We ran HSE on Li-Ta co-doped wurtzite GaN with 16.7% Li and 16.7% Ta on the cation sites (zero stress, one Ga32Li8Ta8N48 special quasirandom structure (SQS)) (remark: not checked against measurements) and found that its static dielectric constant perpendicular to c at fixed strain is 11.76 and its static dielectric constant parallel to c at constant strain, ε_∥^S is 15.92.